isolated slab of 10 cation layers cut parallel to the (010) plane of β-Ga2O3 (space group C2/m), top and bottom surfaces each with 3 additional O bonded as peroxide per 69 Å² in-plane cell, indices in the 12.2 × 3.0 × 5.8 Å basis
functional: r2SCAN+rVV10
remark: not checked against measurements
mean bond length of peroxide O bound to 2 cations (at the surface): 2.01 Å
mean Bader charge of peroxide O bound to 2 cations (at the surface): -0.70 e